Relaxed structures from a DFT study of an ordered monolayer of the carboxylic acid C11H5F17O2 (R-COOH → RCOO* + ½ H2, R = 1H,1H,2H,2H-perfluorodecyl) on bare CoSi2(111), ending in a Si-Co-Si trilayer

They can include metastable forms, forms that only their symmetry keeps from distorting, and reference structures, such as a clean host or a free molecule. Many lattices were held, and may come from another functional. Learned potentials proposed many of the starting structures, and made any amorphous part.

A slab (11 C, 9 Co, 17 F, 4 H, 2 O and 18 Si atoms), relaxed in rev-vdW-DF2 with the first 9 atoms held:
61
Lattice="-5.6293 3.2501 0 0 -6.5001 0 0 0 42" pbc="T T F"
Si -1.876 -3.25 1
Si -3.753 0 1
Si 0 0 1
Co 0 -4.333 1.766
Co -1.877 -1.083 1.766
Co -3.753 2.167 1.766
Si -3.753 -2.167 2.532
Si 0 -2.167 2.532
Si -1.877 1.083 2.532
Si -0.021 -4.317 4.045
Si -1.916 -1.104 4.05
Si -3.752 2.144 4.045
Co -3.797 -2.192 4.897
Co -0.016 -2.138 4.888
Co -1.86 1.061 4.888
Si -1.884 -3.25 5.664
Si -3.756 -0.004 5.654
Si -0.015 -0.006 5.77
Si -3.823 -2.208 7.213
Si -0.033 -2.121 7.193
Si -1.862 1.041 7.196
Co -3.777 -0.023 7.942
Co -1.915 -3.261 7.961
Co -0.037 -0.019 8.236
Si -0.028 -4.211 8.625
Si -3.683 2.084 8.648
Si -1.987 -1.155 8.709
O -5.613 -3.053 10.261
O -1.887 -0.984 10.503
C -0.923 -0.25 10.978
H -1.698 -5.452 12.395
H -4.711 -2.128 12.406
C -1.041 0.16 12.417
F -4.225 1.777 12.476
H -1.588 -0.611 12.978
C -5.352 -2.707 13.092
F -2.333 -3.167 13.476
C -4.59 2.57 13.555
H -5.567 -2.083 13.972
C -3.268 -3.671 14.345
F -5.38 1.773 14.361
F -2.807 -4.876 14.813
F -3.356 -1.402 15.055
C -3.399 -2.681 15.552
F -1.092 -3.085 16.025
F -4.612 -2.863 16.15
C -2.285 -2.846 16.644
F -1.515 -0.597 16.846
F -2.6 -3.921 17.425
C -2.133 -1.582 17.562
F -3.379 -1.153 17.919
F -0.229 -2.636 18.555
F -5.365 -3.304 18.82
C -1.303 -1.852 18.868
C -0.777 -0.543 19.55
F -1.779 0.386 19.574
F -2.094 -2.523 19.755
C -0.266 -0.732 21.016
F -5 1.505 21.075
F -5.288 -2.84 21.41
F -1.285 -0.992 21.86

A slab (11 C, 9 Co, 17 F, 4 H, 2 O and 18 Si atoms), relaxed in rev-vdW-DF2 with the first 9 atoms held:
61
Lattice="-5.6293 3.2501 0 0 -6.5001 0 0 0 42" pbc="T T F"
Si -1.876 -3.25 1
Si -3.753 0 1
Si 0 0 1
Co 0 -4.333 1.766
Co -1.877 -1.083 1.766
Co -3.753 2.167 1.766
Si -3.753 -2.167 2.532
Si 0 -2.167 2.532
Si -1.877 1.083 2.532
Si -0.036 -4.361 4.045
Si -3.767 -4.323 4.046
Si -1.873 -1.106 4.049
Co -3.762 -2.141 4.886
Co -5.613 1.054 4.891
Co -1.917 1.058 4.892
Si -1.882 -3.253 5.669
Si -0.008 -0.006 5.651
Si -3.755 -0.009 5.768
Si -3.758 -2.13 7.189
Si -5.596 1.036 7.206
Si -1.927 1.036 7.202
Co -0.003 -0.032 7.937
Co -1.875 -3.259 7.97
Co -3.762 -0.027 8.228
Si -3.752 -4.221 8.635
Si -0.11 -4.425 8.651
Si -1.797 -1.145 8.701
O -3.86 0.131 10.263
O -1.895 -0.946 10.491
C -2.904 -0.287 10.976
C -2.861 0.086 12.432
H -2.452 1.112 12.446
F -3.124 -2.773 12.572
H -1.042 -1.054 12.789
H -3.891 0.161 12.812
C -1.981 -0.805 13.31
F -0.905 -3.661 13.663
C -2.687 -2.086 13.694
H -1.727 -0.271 14.238
F -3.82 -1.813 14.437
C -1.846 -3.124 14.505
F -2.682 -4.135 14.91
F -0.007 -1.863 15.321
C -1.107 -2.553 15.76
F -0.262 -4.765 16.114
F -1.932 -1.674 16.401
C -0.662 -3.653 16.796
F -3.99 0.188 16.967
F -1.744 -3.976 17.562
C -5.116 0.068 17.728
F -5.443 1.295 18.235
F -4.654 -2.168 18.416
C -4.81 -0.906 18.921
F -2.432 -0.552 18.942
F -0.247 -4.149 19.773
C -3.53 -0.541 19.751
F -3.688 0.714 20.266
F -2.995 -2.764 20.489
C -3.219 -1.51 20.94
F -2.102 -1.069 21.563
F -4.23 -1.537 21.833

A slab (22 C, 21 Co, 34 F, 8 H, 4 O and 42 Si atoms), relaxed in rev-vdW-DF2 with the first 21 atoms held:
131
Lattice="-13.135 -3.2501 0 0 -6.5001 0 0 0 42" pbc="T T F"
Si -11.258 -6.5 1
Si -7.506 -6.5 1
Si -3.753 -6.5 1
Si -9.382 -3.25 1
Si -5.629 -3.25 1
Si -1.876 -3.25 1
Si 0 0 1
Co -9.382 -7.583 1.766
Co -5.629 -7.583 1.766
Co -11.259 -4.333 1.766
Co -7.506 -4.333 1.766
Co -3.753 -4.333 1.766
Co 0 -4.333 1.766
Co -1.877 -1.083 1.766
Si -11.259 -8.667 2.532
Si -9.382 -5.417 2.532
Si -5.629 -5.417 2.532
Si -1.877 -5.417 2.532
Si -7.506 -2.167 2.532
Si -3.753 -2.167 2.532
Si 0 -2.167 2.532
Si -13.126 -7.614 4.049
Si -11.289 -4.348 4.049
Si -7.476 -4.342 4.037
Si -3.74 -4.332 4.032
Si -1.892 -1.065 4.039
Si -9.357 -7.584 4.062
Si -5.619 -7.61 4.05
Co -5.605 -5.426 4.846
Co -11.223 -8.702 4.926
Co -9.377 -5.385 4.895
Co -1.872 -5.392 4.905
Co -7.508 -2.198 4.902
Co -3.733 -2.179 4.906
Co -0.055 -2.188 4.877
Si -11.276 -6.496 5.511
Si -7.486 -6.51 5.638
Si -3.741 -6.508 5.688
Si -5.611 -3.264 5.699
Si -0.01 -0.011 5.67
Si -1.896 -3.256 5.773
Si -9.344 -3.25 5.781
Si -5.592 -5.437 7.125
Si -9.314 -5.36 7.221
Si -1.865 -5.383 7.212
Si -7.486 -2.208 7.221
Si -3.732 -2.19 7.22
Si -0.042 -2.21 7.185
Si -11.169 -8.749 7.259
Co -11.221 -6.527 7.757
Co -7.466 -6.525 7.922
Co -3.734 -6.518 8.012
Co -13.093 -3.283 7.979
Co -5.607 -3.252 8.031
Co -1.876 -3.269 8.23
Co -9.316 -3.277 8.278
Si -13.029 -7.626 8.603
Si -9.365 -7.496 8.598
Si -11.304 -4.451 8.6
Si -1.854 -0.977 8.625
Si -5.621 -7.57 8.678
Si -7.338 -4.464 8.702
Si -3.853 -4.42 8.701
O -1.863 -3.072 10.25
O -9.217 -3.283 10.318
O -9.42 -7.542 10.389
O -13.011 -7.376 10.394
C -0.85 -3.43 10.913
C -9.238 -8.701 10.964
F -6.338 -2.053 11.635
F -3.817 -7.314 11.78
H -11.705 -6.094 12.086
H -8.224 -6.676 12.326
F -5.924 -5.851 12.278
C -0.723 -2.972 12.339
H -1.055 -1.922 12.342
C -9.058 -8.685 12.457
H -8.729 -3.18 12.781
H -10.051 -8.506 12.904
C -6.655 -8.029 12.874
C -8.099 -7.584 12.934
C -12.429 -6.347 12.877
F -2.014 -6.141 12.99
H -1.446 -3.525 12.959
C -4.147 -7.194 13.095
H -12.216 -7.373 13.215
C -5.672 -6.857 13.173
F -9.957 -5.107 13.45
F -3.733 -4.867 13.556
F -12.492 -4.094 13.638
C -3.175 -6.102 13.72
F -3.905 -1.895 13.706
F -6.433 -2.535 13.799
H -8.304 -7.327 13.981
C -12.207 -5.394 14.032
F -5.966 -6.393 14.432
C -10.739 -5.399 14.541
F -10.432 -6.669 14.969
F -13.032 -5.685 15.094
F -0.693 -5.152 15.073
F -8.077 -4.546 15.057
C -2.773 -6.311 15.226
F -10.658 -3.135 15.29
F -2.107 -0.996 15.318
C -10.384 -4.413 15.704
F -2.477 -3.987 15.717
C -1.843 -5.191 15.817
F -3.897 -6.372 15.993
C -8.876 -4.472 16.161
F -8.391 -2.14 16.167
F -11.171 -4.702 16.777
F -6.165 -4.012 16.801
F -6.013 -7.847 16.949
F -8.691 -5.598 16.912
C -8.428 -3.226 16.999
F -12.348 -7.737 17.239
C -1.439 -5.404 17.317
F -0.885 -6.641 17.474
C -7.013 -3.388 17.67
F -0.854 -3.104 17.734
C -0.403 -4.369 17.871
F -9.353 -2.998 17.974
F -2.558 -5.315 18.091
C -6.373 -2.019 18.079
F -4.158 -2.886 18.372
F -7.302 -7.782 18.759
F -7.15 -4.166 18.782
C -5.098 -2.121 18.975
F -4.597 -7.377 19.149
F -0.215 -4.622 19.186
F -5.385 -2.645 20.184

A slab (22 C, 21 Co, 34 F, 8 H, 4 O and 42 Si atoms), relaxed in rev-vdW-DF2 with the first 21 atoms held:
131
Lattice="-13.135 -3.2501 0 0 -6.5001 0 0 0 42" pbc="T T F"
Si -11.258 -6.5 1
Si -7.506 -6.5 1
Si -3.753 -6.5 1
Si -9.382 -3.25 1
Si -5.629 -3.25 1
Si -1.876 -3.25 1
Si 0 0 1
Co -9.382 -7.583 1.766
Co -5.629 -7.583 1.766
Co -11.259 -4.333 1.766
Co -7.506 -4.333 1.766
Co -3.753 -4.333 1.766
Co 0 -4.333 1.766
Co -1.877 -1.083 1.766
Si -11.259 -8.667 2.532
Si -9.382 -5.417 2.532
Si -5.629 -5.417 2.532
Si -1.877 -5.417 2.532
Si -7.506 -2.167 2.532
Si -3.753 -2.167 2.532
Si 0 -2.167 2.532
Si -5.602 -7.586 4.039
Si -7.487 -4.317 4.049
Si -3.774 -4.342 4.043
Si -1.888 -1.068 4.042
Si -9.364 -7.61 4.051
Si -11.25 -4.372 4.051
Si -0.015 -4.348 4.051
Co -11.261 -8.704 4.86
Co -9.349 -5.448 4.896
Co -5.653 -5.43 4.91
Co -1.893 -5.398 4.884
Co -3.734 -2.177 4.895
Co -0.024 -2.173 4.883
Co -7.476 -2.137 4.898
Si -11.265 -6.524 5.554
Si -9.357 -3.256 5.636
Si -3.759 -6.501 5.699
Si -0.029 -6.502 5.685
Si -5.616 -3.252 5.704
Si -1.876 -3.252 5.74
Si -7.496 -6.504 5.783
Si -11.269 -8.73 7.17
Si -9.333 -5.458 7.223
Si -5.651 -5.433 7.22
Si -1.875 -5.372 7.176
Si -3.712 -2.183 7.194
Si -0.021 -2.178 7.195
Si -7.492 -2.134 7.205
Co -11.255 -6.533 7.818
Co -9.375 -3.286 7.923
Co -3.743 -6.502 8.027
Co -5.613 -3.251 8.032
Co -0.01 -0.022 8.023
Co -1.864 -3.272 8.126
Co -7.5 -6.517 8.243
Si -9.474 -7.659 8.637
Si -11.255 -4.36 8.621
Si -13.073 -7.638 8.677
Si -5.517 -7.645 8.656
Si -3.811 -4.39 8.677
Si -7.507 -4.221 8.652
Si -1.885 -0.967 8.677
O -1.755 -2.513 10.021
O -7.441 -6.475 10.247
O -9.386 -7.591 10.443
O -13.069 -7.003 10.466
C -0.715 -2.78 10.751
C -8.328 -7.028 10.954
H -0.566 -0.835 11.471
H -11.401 -5.222 11.648
C -0.423 -1.851 11.886
F -5.301 -7.153 12.005
F -2.836 -5.923 12.262
H -7.192 -5.136 12.312
C -8.169 -7.073 12.447
C -12.148 -5.249 12.46
F -4.928 -4.387 12.475
F -11.973 -9.389 12.731
H -7.84 -8.095 12.708
H -1.199 -1.979 12.659
H -9.162 -6.956 12.904
H -12.032 -6.2 13.003
C -7.196 -6.013 12.976
F -9.56 -3.953 13.014
C -5.771 -6.509 13.128
C -11.873 -4.094 13.402
C -3.276 -5.709 13.537
C -4.792 -5.337 13.453
F -1.129 -4.69 13.52
F -2.866 -3.366 13.878
H -7.507 -5.678 13.975
C -10.453 -4.132 14.042
F -5.708 -7.434 14.159
F -3.117 -6.87 14.242
C -2.334 -4.594 14.163
F -12.808 -4.069 14.419
F -10.24 -5.379 14.581
F -5.187 -4.782 14.645
F -10.44 -8.332 14.691
F -7.819 -3.088 14.684
C -10.17 -3.085 15.177
F -13.117 -6.742 15.56
C -2.041 -4.697 15.706
C -8.696 -3.091 15.732
F -8.271 -7.25 15.848
F -1.378 -5.865 15.934
F -1.821 -2.343 16.068
F -11.009 -3.342 16.218
C -1.159 -3.519 16.262
F -3.219 -4.714 16.394
F -8.51 -4.237 16.452
C -8.354 -8.36 16.645
F -6.072 -2.61 16.623
F -5.927 -6.456 16.864
C -6.997 -2.016 17.43
F -9.36 -8.175 17.544
F -11.721 -5.932 17.73
C -0.802 -3.623 17.785
C -6.412 -7.151 17.931
F -0.227 -4.832 18.048
F -0.26 -1.285 18.026
C -12.939 -5.778 18.295
F -7.413 -6.426 18.516
F -1.95 -3.509 18.512
F -7.218 -2.824 18.509
F -4.272 -1.583 18.48
C -5.245 -7.276 18.964
F -4.725 -6.046 19.174
F -12.811 -5.913 19.634
F -5.682 -7.768 20.141

A slab (22 C, 21 Co, 34 F, 8 H, 4 O and 42 Si atoms), relaxed in rev-vdW-DF2 with the first 21 atoms held:
131
Lattice="-13.135 -3.2501 0 0 -6.5001 0 0 0 42" pbc="T T F"
Si -11.258 -6.5 1
Si -7.506 -6.5 1
Si -3.753 -6.5 1
Si -9.382 -3.25 1
Si -5.629 -3.25 1
Si -1.876 -3.25 1
Si 0 0 1
Co -9.382 -7.583 1.766
Co -5.629 -7.583 1.766
Co -11.259 -4.333 1.766
Co -7.506 -4.333 1.766
Co -3.753 -4.333 1.766
Co 0 -4.333 1.766
Co -1.877 -1.083 1.766
Si -11.259 -8.667 2.532
Si -9.382 -5.417 2.532
Si -5.629 -5.417 2.532
Si -1.877 -5.417 2.532
Si -7.506 -2.167 2.532
Si -3.753 -2.167 2.532
Si 0 -2.167 2.532
Si -9.39 -7.604 4.048
Si -5.599 -7.596 4.044
Si -7.492 -4.332 4.047
Si -3.73 -4.334 4.045
Si -11.278 -4.334 4.054
Si -0.005 -4.339 4.056
Si -1.887 -1.099 4.062
Co -11.257 -8.667 4.875
Co -9.398 -5.411 4.864
Co -5.6 -5.408 4.883
Co -1.876 -5.427 4.882
Co -7.488 -2.195 4.894
Co -3.759 -2.186 4.9
Co -0.014 -2.171 4.901
Si -7.51 -6.495 5.428
Si -11.266 -6.502 5.657
Si -3.726 -6.52 5.68
Si -5.62 -3.269 5.734
Si -1.883 -3.255 5.69
Si -9.385 -3.244 5.661
Si -0.005 -0.004 5.659
Si -11.263 -8.669 7.184
Si -9.385 -5.391 7.193
Si -5.537 -5.409 7.208
Si -1.869 -5.437 7.216
Si -7.472 -2.223 7.227
Si -3.768 -2.219 7.228
Si -0.003 -2.183 7.246
Co -7.441 -6.519 7.634
Co -13.125 -3.258 7.94
Co -3.71 -6.551 7.982
Co -11.223 -6.519 7.957
Co -1.886 -3.266 7.988
Co -9.369 -3.207 7.98
Co -5.658 -3.311 8.1
Si -5.619 -7.601 8.614
Si -9.287 -7.502 8.63
Si -7.555 -4.456 8.649
Si -11.247 -4.337 8.642
Si -13.124 -7.588 8.678
Si -3.737 -4.385 8.73
Si -1.857 -1.108 8.787
O -7.924 -4.988 10.347
O -8.913 -7.059 10.371
O -1.722 -0.89 10.502
C -8.363 -6.041 10.936
O -13.026 -5.392 11.015
C -0.618 -1.18 11.225
F -5.536 -5.792 11.811
H -0.459 -5.647 11.825
F -3.158 -4.462 12.072
H -11.331 -3.544 12.057
C -0.344 -0.142 12.29
C -8.291 -6.064 12.437
H -7.554 -4.021 12.49
F -5.315 -3.083 12.607
H -7.97 -7.069 12.749
H -9.333 -5.963 12.796
C -12.078 -3.582 12.868
C -5.952 -5.331 13.045
C -7.422 -4.961 13.042
H -1.124 -6.716 13.066
F -11.801 -7.751 13.282
H -11.989 -4.565 13.356
C -3.503 -4.402 13.392
C -5.041 -4.13 13.448
F -1.325 -3.533 13.433
F -9.441 -2.503 13.37
F -2.98 -2.078 13.716
C -11.736 -9.004 13.87
F -5.735 -6.363 13.942
F -3.232 -5.616 13.962
C -2.533 -3.331 14.041
H -7.71 -4.784 14.087
C -10.292 -2.654 14.441
F -5.401 -3.762 14.718
F -12.625 -9.001 14.926
F -10.133 -3.929 14.929
F -7.567 -8.316 14.959
F -10.077 -6.879 15.143
F -0.13 -2.31 15.325
C -9.877 -8.163 15.583
C -2.284 -3.381 15.593
F -1.825 -4.619 15.934
F -1.832 -1.081 16.04
C -8.381 -8.285 16.055
C -1.247 -2.314 16.113
F -7.778 -5.981 16.19
F -3.457 -3.153 16.246
F -10.677 -8.389 16.659
F -8.235 -2.955 16.744
F -5.702 -1.544 16.816
C -7.904 -7.1 16.969
F -5.26 -5.458 17.026
F -12.065 -4.29 17.478
F -13.061 -6.894 17.588
C -0.771 -2.573 17.585
C -6.523 -7.373 17.674
F -8.844 -6.86 17.924
C -5.79 -6.064 18.125
C -13.133 -4.629 18.237
F -1.845 -2.855 18.377
F -0.79 -0.297 18.39
F -3.778 -7.239 18.677
F -6.694 -5.219 18.707
F -6.747 -8.16 18.767
C -4.624 -6.291 19.141
F -3.941 -5.133 19.285
F -12.695 -5.017 19.455
F -5.092 -6.67 20.347
